Computed values

When LuLi5 (space group C2/m) is calculated with DFT (PBEsol), the transverse speed of sound in a polycrystal is 1.703 km/s and the elastic Debye temperature is 205.2 K.
We ran DFT (PBEsol) on the Cr_V defect (site 2 of 2) in V4InC2As (space group P-6m2, hexagonal) (substitution level 1/16) and found that its substitution energy is 0.9 eV.
When the (11-20) surface of YAgAl4Ge2 (space group R-3m) (6.3 Å film) is calculated with r2SCAN meta-GGA, the work function is 4.0 eV.
We ran DFT (PBEsol) on the Fe_Co defect (next to 4 Al and 4 Co) in Co3Al (space group Fm-3m, cubic) (substitution level 1/24) and found that its density of states within about 0.4 eV of the Fermi level is 1.136 states/eV per atom, its spin polarisation near the Fermi level is -62.79 %, its net spin moment of the cell is 32.77 μB and its largest spin moment on one atom is 2.065 μB.
When CaIrNi (space group C2/m, monoclinic) is calculated with DFT (PBEsol), the density of states within about 0.4 eV of the Fermi level is 0.729 states/eV per atom.
We ran r²SCAN-L on the (001) surface of NbNiGe (space group I4/mmm) (12.9 Å film) and found that its density of states within about 0.2 eV of the Fermi level is 0.817 states/eV per atom.
When Cs3TaO4(100) (space group I-42m, tetragonal) (film thickness 9.2 Å) is calculated with DFT (PBEsol), the electron affinity is 1.9 eV.
When LuSc3H4O4Se4 (space group Cm, monoclinic) is calculated with HSE06 hybrid DFT, the density is 4.872 g/cm³, the mean distance to the nearest neighbour is 1.705 Å, the lattice constant a is 10.96 Å, the lattice constant b is 7.589 Å, the lattice constant c is 6.406 Å and the β of the conventional cell is 117.5 °.
We ran DFT-LDA on the (010) surface of BaCa2Au2 (space group Cmc21) (14.6 Å film) (remark: doubtful: it includes the strain energy of another functional's geometry) and found that its surface energy is 0.7 J/m2.
When ZrMnGe(100) (space group I4/mmm, tetragonal) (film thickness 11.3 Å) is calculated with HSE06 hybrid DFT, the theoretical band gap is 0.0 eV.
When KBi2SbO6 (space group R3, rhombohedral) is calculated with DD-r²SCANH, the theoretical widest gap near the Fermi level is 4.574 eV and the theoretical gap between filled and empty levels is 4.574 eV.
We ran r2SCAN meta-GGA on Sc3Ru2Au(110) (space group P4/mmm, tetragonal) (film thickness 9.2 Å) and found that its density of states within about 0.2 eV of the Fermi level is 0.647 states/eV per atom.
When CaPdMnGe2(100) (space group I-4m2, tetragonal) (film thickness 6.2 Å) is calculated with r²SCAN+rVV10 (remark: doubtful: it includes the strain energy of another functional's geometry), the surface energy is 1.4 J/m2.
When the N_O defect (site 1 of 6) in TaNbO5 (space group C2, monoclinic) (substitution level 1/30) is calculated with DFT (PBEsol), the theoretical gap between filled and empty levels is 0.945 eV.
We ran DFT (PBEsol) on LaNi2Al5(010) (space group Immm, orthorhombic) (film thickness 17.5 Å) and found that its surface energy is 1.7 J/m2.
When SrMg4Ag2 (space group P4_2/mnm, tetragonal) is calculated with HSE06 hybrid DFT, the density of states within about 0.4 eV of the Fermi level is 0.346 states/eV per atom.
We ran HISS on the I_Br⁰ defect in a sheet of AcFBrI (36 atoms per supercell) (remark: doubtful) and found that its electron affinity is 2.7 eV.
We ran TM on Sc3Zr (space group P6_3/mmc, hexagonal) and found that its density of states within about 0.2 eV of the Fermi level is 1.857 states/eV per atom.
When Sc4GeC2Bi (space group P-6m2) is calculated with DFT-LDA, the density of states within about 0.4 eV of the Fermi level is 0.307 states/eV per atom.
We ran r2SCAN meta-GGA on PtPd3Se8 (space group C2/m, monoclinic) and found that its density of states within about 0.4 eV of the Fermi level is 0.344 states/eV per atom.
When the N_i⁰ defect in CsCl-type CaPd (space group Pm-3m, cubic) (32 atoms per supercell) is calculated with r2SCAN meta-GGA, the density of states within about 0.4 eV of the Fermi level is 0.335 states/eV per atom.
We ran r²SCAN+rVV10 on a neutral Br interstitial in SnBr2 (space group P63/m) (36-atom cell) and found that its largest shift of a host atom is 0.304 Å.
We ran HSE06 hybrid DFT on CaPdIn2 (space group Cmcm, orthorhombic) and found that its density of states within about 0.2 eV of the Fermi level is 0.344 states/eV per atom.
When MnCuGa (space group P-62m, hexagonal) is calculated with r2SCAN meta-GGA, the volume is 14 Å³/atom.
When Sc2RhZn (space group Fm-3m) is calculated with PET-MAD-S 1.6 (machine-learned potential), the bulk modulus is 107 GPa.
We ran DFT (PBEsol) on Sr2PdNiAs4 (space group Amm2, orthorhombic) and found that its density of states within about 0.2 eV of the Fermi level is 0.367 states/eV per atom.
When TaNb10(100) (space group C2/m, monoclinic) (film thickness 16.2 Å) is calculated with HSE06 hybrid DFT, the density of states within about 0.2 eV of the Fermi level is 1.089 states/eV per atom.
When CdZn2S3(010) (space group Cc, monoclinic) (film thickness 17.6 Å) is calculated with HSE06 hybrid DFT, the electron affinity is 3.6 eV.
When the Cd_Al defect in Sc3CoAl3Sn2 (space group P31m, trigonal) (substitution level 1/9) is calculated with rev-vdW-DF2 (remark: doubtful: it includes the strain energy of another functional's geometry), the substitution energy is 0.7 eV.
When the (100) surface of BaPtPdIn2 (space group P4/nmm) (7.1 Å film) is calculated with r2SCAN meta-GGA (remark: doubtful: the cells may differ in a second way, such as a distortion that only some of them made, so their differences needn't come from the stated change), the work function is 3.5 eV.
When the Lu_Mn defect in full-Heusler MnCo2Ge (substitution level 1/8) is calculated with r²SCAN+rVV10, the substitution energy is 0.6 eV.
When Pd3As2 (space group Ibam, orthorhombic) is calculated with DFT (PBEsol), the theoretical band gap is 0.0 eV.